Calculated properties

With an independent-particle absorption spectrum (r²SCAN, shifted to HSE06's gap), we obtain for ScPSe₄ [No. 4] a theoretical absorption onset offset E_onset − E_g of 0.13 eV.
With DD-r²SCANH with spin-orbit coupling, we obtain for Sr₂Hf₇O₁₆ [No. 148] a smallest vertical gap relative to the band gap E_g, both from DD-r2SCANH of 0.23 eV.
With HSE06, we obtain for BaBiCuTe₃ [No. 62] a ΔH_f of -0.83 eV per atom.
Calculations on cubic Laves phase LaMg₂ with r2SCAN yield a B_0 of 37 GPa.
With r2SCAN, we obtain for DyLuNi₃P₃O [No. 129] a volumetric mass density of 8.24 g/cm³, a decomposition energy (negative if stable) of 35 meV per atom and a DOS at the Fermi level of 0.44 per eV per atom.
With HSE06, we obtain for chalcopyrite LiInTe₂ a ΔH_f of -0.77 eV per atom.
Calculations on Cu₂NiSiO₄ [No. 10] (temperature: 300) with Boltzmann equation in r²SCAN+U (remark: without scattering by spins) yield an average κ_lat (r2SCAN+U, 300 K) of 25.5 W/(m K), a smallest principal value of the lattice thermal conductivity tensor at 300 K from the Boltzmann transport equation with r²SCAN+U of 18.18 W/(m K) and a ratio of maximum to minimum directional lattice thermal conductivity at 300 K from the Boltzmann transport equation with r2SCAN+U of 1.95.
With r2SCAN, we obtain for MoO₃ [No. 7] a volumetric mass density of 4.47 g/cm³, a decomposition energy (negative if stable) of 5 meV per atom and an E_coh of 5.60 eV per atom. In the lab, MoO3 (orthorhombic, Pnma) shows a density of 4.6 g/cm³ and a cohesive energy of 2136 kJ/mol (atomization energy at 0 K).
With HSE06, we obtain for Zn2Mo3O8 [P63mc] (temperature: 300) a phonon thermal conductivity in the direction of highest conductivity at 300 K from HSE06 Boltzmann transport calculations of 11.38 W/(m K), a direction-averaged LTC in the isotopically pure limit at 300 K (phonon BTE at the HSE06 level) of 10.11 W/(m K), a four-phonon scattering fraction for heat-carrying phonons at 300 K (BTE, HSE06) of 5.0 %, a HSE06 BTE mean free path Λ_50 at 50% thermal conductivity accumulation at 300 K of 71.9 nm, a 300 K lattice thermal conductivity (LTC) along a from the Peierls–Boltzmann equation using HSE06 of 11.38 W/(m K) and a lattice contribution to the thermal conductivity along b at 300 K (Boltzmann transport, HSE06 hybrid functional) of 11.38 W/(m K).
With r2SCAN, we obtain for Zr₅Al₂SiN [No. 9] an electrical resistivity due to phonon scattering at 300 K in the direction of highest conductivity (r²SCAN plus any spin-orbit coupling correction) of 129.67 uOhm cm.
Calculations on wurtzite-derived CdGeN₂ with r2SCAN yield a theoretical lowest direct bandgap of 1.45 eV.
With r²SCAN+rVV10, we obtain for WMoS4 [P-6m2] a shear modulus μ of 41 GPa and a Young's modulus of 100 GPa.
With perturbation theory (r²SCAN), we obtain for Si₂Te₃ [No. 8] (temperature: 600, bands: hse06, carriers: electrons, doping: 19) an ε_∞ used in AMSET of 6.5.
Calculations on Sc₃ZrN₄ [No. 221] with r2SCAN yield a phonon-limited resistivity at 300 K along the most conductive direction (r2SCAN) of 11.74 uOhm cm, a maximum-to-minimum directional resistivity ratio from the r²SCAN functional of 1.00, a phonon-limited resistivity at 77 K from the Ziman formula (r2SCAN) of 0.45 uOhm cm, a temperature coefficient of the phonon-limited resistivity at 300 K of 0.523 % per K, a r2SCAN Drude scattering time τ at 300 K of 16.9 fs and an unscreened plasma frequency ω_p from the r²SCAN functional of 4.96 eV.
Calculations on ordered Zn₂Ga₀.₅Al₀.₅ [No. 164] with r2SCAN yield a magnetic moment of 0.00 μB per atom.
With r2SCAN, we obtain for Fe₈NiRh₃ [No. 123] a magnetic moment of 2.31 μB per atom.
Calculations on YB2C2 [P4/mbm] with r2SCAN yield a mean atomic volume of 10.2 Å^3/atom.
With r2SCAN, we obtain for Ta₈W [No. 139] a shear modulus μ of 74 GPa and a Young's modulus of 198 GPa.
Calculations on diamond cubic Si with full matrix elements in PBEsol, on HSE06's bands yield a mobility of holes computed using the full matrix elements of 600 cm² V⁻¹ s⁻¹.
With r2SCAN, we obtain for Li₂Hg [No. 180] a magnetic moment of 0.00 μB per atom.
Calculations on InS [No. 58] with derived from AMSET without the carriers' screening of phonons (r²SCAN's bands fitted to HSE06's, with spin-orbit coupling), and from the phonons' Boltzmann equation (r²SCAN) yield a peak p-type ZT at 900 K with the lattice thermal conductivity scaled from 300 K of 0.26.
Calculations on GaCl [No. 225] with HSE06 with spin-orbit coupling where it matters, at 300 K yield a HSE06 density-of-states hole mass m_dh of 0.89 m0.
Calculations on CoNi₂Si₆ [No. 15] with PBEsol yield a mean atomic volume of 12.7 Å^3/atom.
With r2SCAN, we obtain for LiCuBe₄ [No. 216] (spin-orbit: if heavy) an electrical resistivity due to phonon scattering at 300 K in the direction of highest conductivity (r²SCAN plus any spin-orbit coupling correction) of 13.98 uOhm cm, a maximum-to-minimum directional resistivity ratio from r2SCAN with any spin-orbit coupling correction of 1.00, a phonon-limited resistivity at 77 K from the Ziman formula (r2SCAN, including any spin-orbit correction) of 0.74 uOhm cm, a temperature coefficient of the phonon-limited resistivity at 300 K of 0.501 % per K, a τ_Drude (300 K, r2SCAN, SOC-corrected where applicable) of 23.4 fs and a Drude plasma frequency from r2SCAN, SOC-corrected where applicable of 3.87 eV.
With r2SCAN, we obtain for RuBeGe [No. 129] a magnetic moment of 0.00 μB per atom.
With TASK, we obtain for Li₂HfAs₂ [No. 164] a theoretical energy difference ΔE_g between the smallest direct and fundamental band gaps in TASK of 0.98 eV.
Calculations on B₂Te₂O₉ [No. 13] with HSE06 yield a mean atomic volume of 14.2 Å^3/atom.
Calculations on ZnPdO₃ [No. 12] with r²SCAN+rVV10 yield a B_0 of 151 GPa.
With HSE06, we obtain for RaTe [No. 225] a theoretical lowest direct bandgap of 2.80 eV.
With r²SCAN's bands fitted to HSE06's (with spin-orbit coupling), we obtain for HfBr2 [P63/mmc] (temperature: 600, bands: hse06, carriers: holes, doping: 19) a bandgap of the input band structure (HSE06 with SOC) of 0.98 eV.
Calculations on Mg₂Hf₃Ge₃ [No. 193] with r2SCAN yield a Δω = ω(compressed) − ω_0 of the highest Raman-active mode at 1% linear compression of 13.5 cm⁻¹.
With r2SCAN, we obtain for Fe3Ir [Fm-3m] a ΔH_f of -0.16 eV per atom.